Crystal  System  Theory  Remark  Result
α-cristobalite SiO2(101) with 4.9 single silanols per nm²  O atom (in C4H11O3Si; bonded to H and Si; accepting an H bond from O) of the adsorbed product of the step O-Si(OEt)3* + H2O → O-Si(OH)(OEt)2* + EtOH (earlier: Si(OEt)4 binds at O-H and loses OEt as EtOH), coverage 0.61 per nm²  r2SCAN on r2SCAN+rVV10 geometries  the product may have lower forms  ground-state q<sub>Bader</sub>(O) -1.49 e; atoms-in-molecules (AIM) charge on O with the core vacancy present and its charge counted -0.90 e; Bader electrons gained by the adsorbate upon core-hole creation (overestimates the charge transfer) 0.12
hydroxylated m-HfO<sub>2</sub>(-111) with terminal and bridging OH coverages of 2.3 and 2.3 nm⁻²  surface O atom (bonded to 3 Hf, and to Ta of the adsorbate; 1.0 Å below the adsorbate-free surface's top heavy atom) beside the adsorbed product of the step O-H* + TaCl5 → O-TaCl4* + HCl, at a coverage of 0.76/nm²  r2SCAN on r2SCAN+rVV10 geometries  the product may have lower forms  ground-state q<sub>Bader</sub>(O) -1.33 e; atoms-in-molecules (AIM) charge on O with the core vacancy present and its charge counted -0.83 e